First-principles data

Formula; Symmetry; Case; Method; Remark; Result
Cu3AsO6; C2/c; -; DFT (r2SCAN); -; computed electronic band gap 0.2 eV
CuSeO4; P-1; at 300 K; DFT (r2SCAN); -; "a-axis κ_ph within one 100 nm crystallite 3.4 W/m·K; b-axis κ_ph within one 100 nm crystallite 3.9 W/m·K; c-axis lattice thermal conductivity of a single 100 nm grain 1.9 W/m·K"
AuMn2N; P63/mmc; -; DFT (r2SCAN); -; "magnitude of e²qQ/h at the Au site 86.0 MHz; Au NQR frequency ν_NQR (highest line) 48.2 MHz"
3R-AgO2Sc; -; C_O defect; r²SCAN with HSE06 band edges; -; (+3/+4) thermodynamic transition level above the valence band edge 1.14 eV
HfSe3/BiOBr heterobilayer; -; -; HSE06 with a spin-orbit shift; -; "computed energy gap of BiOBr 3.008 eV; computed energy gap of HfSe3 1.053 eV"
BaPdIrO6; P312; -; r²SCAN + spin-orbit coupling; -; "μ_orb of Pd (spins ∥ c) 0.008 μB; μ_orb of Ir (spins ∥ c) -0.035 μB; μ_orb of O (spins ∥ c) 0.017 μB; m_orb(Ir) for M ∥ [1 −1 0] -0.003 μB; m_orb(O) for M ∥ [1 −1 0] 0.012 μB"
Cd3O5Si; P4/nmm; Cd_i defect, in the growth that favours it most; r²SCAN with HSE06 band edges; further charges may be stable; defect formation enthalpy with the Fermi energy at midgap 0.55 eV
C4Cl2N4S4; Pbca; -; r²SCAN+rVV10 shifted to the HSE06 gap; -; direct absorption coefficient at 589 nm 29 per μm